| Formula | System | Functional | Remark | Effective coordination number in cation layer 7 (counted from the polarization's positive face) | Effective coordination number in cation layer 8 (counted from the polarization's positive face) |
|---|---|---|---|---|---|
| freestanding (011)-oriented HfO2 thin film 8 cation layers thick, cut from the ferroelectric orthorhombic Pca2_1 phase | polar along c, each face carrying 1 NH in place of 1 O per 37 Å² | r²SCAN+rVV10 | not checked against measurements; it may have no barrier to the lower form; only metastable | 6.5 | 5.2 |
| freestanding (101)-oriented ZrO2 thin film 8 cation layers thick, cut from the ferroelectric orthorhombic Pca2_1 phase | P along c, 2 F⁻ adsorbed on the P+ surface and 2 F substituting for O on the P− surface per 37 Å² | r²SCAN+rVV10 | not checked against measurements | 6.4 | 5.1 |